{"compound": "amorphous InGaZnO4 of low density (4.75 g/cm³)", "system": "O atom (of a hydroxyl; neighbours Ga at 1.97 Å (which has 4 O), In at 2.14 Å (5 O), Zn at 2.47 Å (4 O); H at 0.981 Å; 0.98 Å from the defect) at interstitial H (charge +1; as a hydroxyl; nearest metals Ga at 2.4 Å, In at 2.7 Å, Zn at 2.9 Å, In at 2.9 Å and Zn at 3.2 Å), 1 eV broadening, energy scale calibrated to ZnO's measured peak", "method": "LAK with a full core hole on r2SCAN geometries", "remark": "such values missed their lab check; a learned potential made the glass", "E_onset (O K-edge, σ = 0.25 Mb) [eV]": 533.81, "O K-edge absorption centroid position in the 528–548 eV window [eV]": 539.14, "position of the only O K-edge absorption peak [eV]": 537.4}